Computed values

At the r2SCAN+rVV10 level, an O atom (in O3Ru; bonded to Ru, and to In of the surface) of reacted RuO4 (split into O3Ru (on In and P) and O (on In and P)) on bare (110) face of InP (surface coverage 0.68 nm⁻²) (remark: other products may be lower) shows an interatomic distance between bonded O and Ru atoms of 1.71 angstrom, an O(adsorbate)-In(surface) bond distance of 2.29 angstrom and a vertical distance above the highest heavy atom of the adsorbate-free surface of 1.3 angstrom.
According to PBE0-D3(BJ)/SMD//B3LYP-D4, H2O2/NH3-mediated oxidation of the Ge-Ge bond of GeH2(OH)-GeH3 (cluster model for Ge) in water (stepwise oxidation, alternative to the lowest path found, 3 added explicit waters, 1 M preassembled etchant) (remark: this method missed its lab check; ωB97M-V's barriers for Ge and SiGe are far above those from measured etch rates) has an activation free energy at 25 °C (largest rise from the reactants or any earlier minimum) of 99.7 kJ mol⁻¹.
At the HSE06 ΔSCF on r2SCAN geometries level, the complex formed by Be on the Si site and Ge on the Si site in 4H-SiC (4H polytype, charge -2, on the Si site with 4 C at 1.89 to 1.90 Å, atom: Ge with 4 C at 1.91 to 1.98 Å, part of the defect) (remark: such values missed their lab check) shows a Ge 2p core-level binding energy shift relative to substitutional Ge on the Si site in charge state 0 of -0.98 eV.
According to rev-vdW-DF2, Al/Cu-terminated θ-CuAl2(101) with adsorbed cyclo[CH2CH2CHCHCH2CHCHCH] (remark: this method missed its lab check) has a formation energy w.r.t. CH4(g) + H2(g) of 7.79 eV.